With rev-vdW-DF2//r2SCAN+rVV10, we obtain for the ligand transfer F* + SnCl2 → Cl* + SnFCl, which hands Cl to a top Hf atom (originally bonded to 5 F and 3 O) on fluorinated monoclinic HfO2(-111) surface at a F coverage of 18.3 nm⁻² (1.31 nm² cell) (remark: not checked against measurements; the starting site has a lower form; the surface is metastable, as it has a lower form) an adsorption energy before reaction (negative if bound) of -0.86 eV and a reaction energy (from the separated reactants to the separated products, in the surface's lowest form found) of 0.65 eV. With r2SCAN+rVV10, we obtain for the etch step (*Ge)3GeF + MeOH(g) → (*Ge)3Ge(OCH3) + HF(g) (MeOH replacing F) on Ge(111):F with one F per top Ge (1.25 nm² cell) (remark: not checked against measurements) an adsorption energy before reaction (negative if bound) of -0.69 eV, a reaction energy (from the separated reactants to the separated products) of -0.04 eV, a reaction energy (from the separated reactants to the adsorbed products, before desorption) of -0.56 eV and a desorption energy of the gaseous product of 0.52 eV. With r2SCAN+rVV10, we obtain for the reaction PH2C(CH3)3(g) → PHC(CH3)3* + H* (dissociative adsorption; PHC(CH3)3 goes to the Ga atom and H to the P atom) at two bonded surface atoms (bare Ga and bare P) on clean GaP(110) slab (1.25 nm² cell) (remark: not checked against measurements) an adsorption energy before reaction (negative if bound) of -1.30 eV and a reaction energy (from the separated reactants to the product) of -0.92 eV. Calculations on the reaction O-ZnMe* + H2O → O-Zn(OH)* + CH4 (co-reactant's ligand exchange; following O-H* + ZnMe2 → O-ZnMe* + CH4; the grafted Zn is bonded to one O and one OH of the surface) on hydroxylated bixbyite In2O3(111) with 3.4 bridging OH/nm² (1.78 nm² cell) with rev-vdW-DF2//r2SCAN+rVV10 (remark: not checked against measurements) yield an adsorption energy before reaction (negative if bound) of -0.95 eV, a reaction energy (from the separated reactants to the separated products) of -0.21 eV, a reaction energy (from the separated reactants to the separated products, at the best site found) of -0.61 eV, a reaction energy (from the separated reactants to the adsorbed products, before desorption) of -0.44 eV and a desorption energy of the gaseous product of 0.23 eV. With HSE06-D3(BJ)//r2SCAN+rVV10, we obtain for the etch step (*Ge)(*Si)GeCl2 + H(g) → (*Si)GeHCl2 + *Ge• (H• breaking the Ge-Ge back bond; once the site has reacted with 1 Cl2) on Si0.5Ge0.5(100)-(2×1):Cl (one Cl per dimer atom) (at a site with one Ge that starts bonded to Cl at 2.18, Cl at 2.27, Si at 2.44 and Ge at 2.52 Å, whose 2.52 Å bond breaks, 1.22 nm² cell) (remark: not checked against measurements; includes the strain of a crowded layer; one random arrangement of the alloy) an adsorption energy before reaction (negative if bound) of -0.03 eV and a reaction energy (from the separated reactants to the product, at the best site found) of -1.87 eV. Calculations on the etch step *AlCl2 + HCl(g) → *AlCl2-Cl + H (on 1 O) (HCl splitting its H-Cl bond; once the site has reacted with 2 HCl) on amorphous Al2O3 with no adsorbates or capping groups (at a site with one Al that starts bonded to O at 1.84, O at 1.87, O at 1.90, Cl at 2.12 and Cl at 2.39 Å, 1.11 nm² cell) with HSE06-D3(BJ)//r2SCAN+rVV10 (remark: not checked against measurements; one patch of a glass that a learned potential made) yield an adsorption energy before reaction (negative if bound) of -0.72 eV and a reaction energy (from the separated reactants to the product) of -0.73 eV. With RPBE//r2SCAN+rVV10, we obtain for the reaction SiH3(g) + H* → SiH4(g) (abstraction by a radical) at a surface Si atom that is rebonded to a step on H-covered Si(001)-2×1 with rebonded SB steps (4.73 nm² cell) (remark: not checked against measurements; the surface has already gained unpaired spins) an adsorption energy before reaction (negative if bound) of -0.07 eV. Calculations on the reaction H(g) + F* → HF(g) (abstraction by a radical) at a surface C atom on diamond(001)-2x1, H-covered except at the site (a neighbouring C bears H, 1.01 nm² cell) with ωB97M-V//r2SCAN+rVV10 with a CCSD(T) cluster correction (remark: not checked against measurements) yield an adsorption energy before reaction (negative if bound) of 0.01 eV, a reaction energy (from the separated reactants to the separated products) of -0.69 eV, a reaction energy (from the separated reactants to the adsorbed products, before desorption) of -1.05 eV and a desorption energy of the gaseous product of 0.36 eV. With RPBE//r2SCAN+rVV10, we obtain for the reaction N2H4(g) → N2H3* + H* (dissociative adsorption; N2H3 goes to the Al adatom and H to the N rest atom) at an adatom and the nearest rest atom (bare Al and bare N) on clean AlN(000-1) with a 2×2 Al-adatom reconstruction (1.00 nm² cell) (remark: not checked against measurements) an adsorption energy before reaction (negative if bound) of -1.54 eV and a reaction energy (from the separated reactants to the product) of -2.60 eV. With r2SCAN+rVV10, we obtain for the ligand transfer O* + Hacnac → O-H* + acnac* (acnac = 4-iminopent-2-en-2-olate), which hands acnac to a top Ti atom (originally bonded to 5 O) on bare rutile TiO2(110) (1.15 nm² cell) (remark: not checked against measurements; sensitive to the slab's thickness) an adsorption energy before reaction (negative if bound) of -2.12 eV and a reaction energy (from the separated reactants to the product) of -1.80 eV. With RPBE//r2SCAN+rVV10, we obtain for the reaction O-H* + AlMe3 → O-AlMe2* + CH4 (first ligand exchange) on α-cristobalite SiO2(101) with 2.4 OSiMe3 and 2.4 OH per nm² (1.63 nm² cell) (remark: not checked against measurements) an adsorption energy before reaction (negative if bound) of 0.96 eV, a reaction energy (from the separated reactants to the separated products) of -1.14 eV and a reaction energy (from the separated reactants to the adsorbed products, before desorption) of -0.20 eV. With HSE06-D3(BJ)//r2SCAN+rVV10 with a ωB97M-V cluster correction, we obtain for the etch step (*N)2(*NH)Hf(NH2) + HF(g) → (*N)2(*NH)HfF + NH3(g) (HF replacing NH2; Hf in place of the reacting Si atom; the site also has a dative bond to *NH) on (0001)-oriented β-Si3N4 covered by NH2 and NH species at respective areal densities of 6.0 and 6.0 per nm² (1.50 nm² cell) (remark: not checked against measurements; a proton is already shared or passed in the adsorbed state) an adsorption energy before reaction (negative if bound) of -0.95 eV. With RPBE//r2SCAN+rVV10, we obtain for the reaction H(g) + F* → HF(g) (abstraction by a radical) at a surface Si atom at a step's edge on otherwise hydrogen-terminated 4H-SiC(000-1) surface with steps one bilayer high (a neighbouring Si bears H, 2.62 nm² cell) (remark: not checked against measurements) an adsorption energy before reaction (negative if bound) of 0.08 eV, a reaction energy (from the separated reactants to the adsorbed products, before desorption) of 0.10 eV and a desorption energy of the gaseous product of 0.22 eV. With rev-vdW-DF2//r2SCAN+rVV10, we obtain for the etch step *Sn + *OH + HF(g) → *Sn-F + H2O(g) (HF turning OH into H2O) on hydroxylated rutile SnO2(110), with 4.7 terminal OH and 4.7 bridging OH per nm² (1.29 nm² cell) (remark: not checked against measurements; sensitive to the slab's thickness) an adsorption energy before reaction (negative if bound) of -0.64 eV, a reaction energy (from the separated reactants to the separated products) of -0.18 eV and a reaction energy (from the separated reactants to the separated products, at the best site found) of -0.18 eV. With RPBE//r2SCAN+rVV10, we obtain for the ligand transfer O* + SF4 → O-SF3* + F*, which hands F to a top Sc atom (originally bonded to 5 O) on clean Sc2O3(111) surface of the bixbyite phase (1.67 nm² cell) (remark: not checked against measurements) an adsorption energy before reaction (negative if bound) of 0.02 eV. With RPBE//r2SCAN+rVV10, we obtain for the etch step *W + *OH + HBr(g) → *W-Br + H2O(g) (HBr turning OH into H2O; once the site has reacted with 1 HBr) on bare monoclinic WO3(001) (1.08 nm² cell) (remark: not checked against measurements) an adsorption energy before reaction (negative if bound) of 0.18 eV, a reaction energy (from the separated reactants to the separated products) of 0.47 eV and a reaction energy (from the separated reactants to the adsorbed products, before desorption) of 0.17 eV.